CPH6F, two-dimensional crystal | DFT (PBEsol) | calculated band-gap energy 4.13 eV